| formula | method | remark | hopping barrier along the easiest diffusion direction [eV] | exchange diffusion barrier with a surface atom [eV] |
|---|---|---|---|---|
| a single Hf adatom on Cu(100) | RPBE | the same calculation in r2SCAN+rVV10 missed its lab check on barriers | 0.528 | 0.552 |